First-principles data

Q: What does r²SCAN give for NaYF4 (P4/mmm)?
A: The electron band mass is 0.75 mₑ.

Task: estimate the r²SCAN result for monoclinic Na<sub>2</sub>ZnSi<sub>3</sub>O<sub>8</sub> (P2<sub>1</sub>).
Answer: shear modulus G 33.6 GPa, E 82.8 GPa, Poisson ratio 0.23, mass density 3.04 g/cm^3, incompressibility K 50.2 GPa and elastic anisotropy index Aᵁ 0.70
In experiments on it, the density is 2.94 g/cm³ (monoclinic, single crystal).

Q: What does r2SCAN with spin–orbit coupling give for orthorhombic K<sub>2</sub>P<sub>3</sub> (Fmmm)?
A: The energy separation of the spin-split valence bands is 0.00 meV, the VB spin-splitting coefficient α is 0.00 eV Å, the SOC-induced conduction-band spin splitting is 0.00 meV and the SOC-induced spin-splitting parameter α (conduction band) is 0.00 eV Å.

Q: What does r²SCAN give for hexagonal CaPd<sub>2</sub> (P6<sub>3</sub>/mmc)?
A: The V<sub>zz</sub>(Ca) is -0.12 ×10²¹ V/m², the EFG asymmetry (Ca) is 0.00, the magnitude of the Ca quadrupole coupling constant is 0.118 MHz and the highest NQR transition frequency for Ca is 0.025 MHz.

Task: estimate the r2SCAN+rVV10 result for triclinic C<sub>14</sub>H<sub>13</sub>N<sub>3</sub>OS (P-1).
Answer: average atomic basin volume of carbon from Bader analysis 9.9 Å^3, average atomic basin volume of hydrogen from Bader analysis 5.8 Å^3, average atomic basin volume of oxygen from Bader analysis 17.0 Å^3, average atomic basin volume of nitrogen from Bader analysis 14.0 Å^3 and average atomic basin volume of sulfur from Bader analysis 31.8 Å^3

Q: What does r2SCAN+U+rVV10 give for triclinic TlAg<sub>2</sub>VCl<sub>6</sub> (P1)?
A: The mean atomic volume is 24.5 Å^3/atom.

Q: What does HSE06 give for orthorhombic Ca<sub>2</sub>PdF<sub>6</sub> (Cmce)?
A: The calculated band-gap energy is 3.78 eV.

Q: What does r²SCAN give for KBrO4 (Pnma)?
A: The shear modulus G is 9.7 GPa, the E is 25.1 GPa, the Poisson ratio is 0.29, the mass density is 3.09 g/cm^3, the incompressibility K is 20.3 GPa and the elastic anisotropy index Aᵁ is 0.64.